DFT results

1. amorphous Si3N4 with 4.3 NH2 and 4.3 NH per nm², reaction N-[C2H6ClSi]* + MoCl5 → N-MoCl4* + [C2H6ClSi]Cl at a full inhibitor layer of dichlorodimethylsilane (bound by SiMe2Cl2 + H* → SiC2H6Cl* + HCl; 2.6 per nm²), 1.16 nm² cell: HSE06-D3(BJ)//r²SCAN+rVV10 (remark: not checked against measurements; from a constrained structure, not a true saddle; its edge-sharing tetrahedra may be unusually reactive; one patch of a glass that a learned potential made; the slab has a lower form) energy of the transition state with respect to the separated reactants 2.88 eV
2. amorphous SiO2 with 4.1 OH/nm², reaction Ru(tmm)(CO)3 → Ru(tmm)(CO)2* + CO (Ru(tmm)(CO)3 = tricarbonyl(trimethylenemethane)ruthenium) at a full inhibitor layer of tris(dimethylamino)(methyl)silane (bound by SiMe(NMe2)3 + H* → SiC5H15N2* + C2H7N; 1.4 per nm²), 1.45 nm² cell: HSE06-D3(BJ)//r²SCAN+rVV10 (remark: not checked against measurements; one patch of a glass that a learned potential made; the slab has a lower form) energy of the transition state with respect to the separated reactants 1.29 eV, activation barrier from the adsorbed state 1.98 eV, transition-state destabilization by the inhibitor (positive if raised), inhibited minus uninhibited surface at their respective best sites 0.35 eV, reaction energy before product desorption, relative to the separated reactants 1.23 eV, E(separated products) − E(separated reactants) 0.93 eV
3. amorphous HfO2 with 6.7 OH/nm², reaction O-H* + Hf(MeCp)2Me(OMe) → O-Hf(MeCp)2Me* + MeOH (Hf(MeCp)2Me(OMe) = methoxo(methyl)bis(methylcyclopentadienyl)hafnium) at a full inhibitor layer of butylphosphonic acid (bound by BuPO3H2 + OH* → PC4H10O3* + H2O; 3.3 per nm²), less one molecule per cell,, 1.19 nm² cell: r²SCAN+rVV10 (remark: not checked against measurements; from a constrained structure, not a true saddle; one patch of a glass that a learned potential made) energy of the transition state with respect to the separated reactants -0.17 eV, activation barrier from the adsorbed state 0.99 eV, transition-state destabilization by the inhibitor (positive if raised), inhibited minus uninhibited surface at their respective best sites 0.54 eV
4. bare Cu(111), reaction Hf(NMe2)4 → Hf(NMe2)3* + NMe2* (Hf(NMe2)4 = tetrakis(dimethylamido)hafnium) at a full inhibitor layer of pyrrole (bound by pyrrole → C4H4N* + ½ H2; 4.0 per nm²), 1.48 nm² cell: r²SCAN+rVV10 (remark: not checked against measurements; the inhibitors move aside, over an unknown barrier) energy of the transition state with respect to the separated reactants -0.02 eV, activation barrier from the adsorbed state 0.81 eV, reaction energy before product desorption, relative to the separated reactants -0.95 eV